DFT results

[DD-r2SCAN] hafnium oxide (HfO2) (space group #29), Lu_{Hf}, net spin 1 μB at charge 0 and 0 μB at charge -1 (remark: the same atoms are lower as another defect): mass-weighted displacement ΔQ between the charge states (0/-1) = 3.38 amu^½ Å, largest displacement of an atom between the charge states (0/-1) = 0.15 Å
[HISS] β-Si3N4, Se_{N}, on the N site with 3 Si neighbours at a mean 1.73 Å, net spin 1 μB at charge 0 and 0 μB at charge -1 (remark: one charge is never the lowest (negative U)): mass-weighted displacement ΔQ between the charge states (0/-1) = 2.25 amu^½ Å, largest displacement of an atom between the charge states (0/-1) = 0.38 Å
[HSE06] diamond cubic Si (space group Fd-3m), Sb on Si's site next to interstitial N, net spin 0 μB at charge +2 and 1 μB at charge +1: mass-weighted displacement ΔQ between the charge states (+2/+1) = 1.84 amu^½ Å, largest displacement of an atom between the charge states (+2/+1) = 0.31 Å
[HSE06] α-quartz SiO2 (space group P3221), As on Si's site next to a vacancy of O, net spin 0 μB at charge +1 and 1 μB at charge 0, in a metastable form at charge 0: mass-weighted displacement ΔQ between the charge states (+1/0) = 9.48 amu^½ Å, largest displacement of an atom between the charge states (+1/0) = 0.88 Å
[DD-r2SCAN] 4H-SiC (space group P63mc), interstitial H next to interstitial H, net spin 1 μB at charge -1 and 0 μB at charge -2 (remark: one charge is never the lowest (negative U); the pair isn't bound at some charges): mass-weighted displacement ΔQ between the charge states (-1/-2) = 1.10 amu^½ Å, largest displacement of an atom between the charge states (-1/-2) = 0.22 Å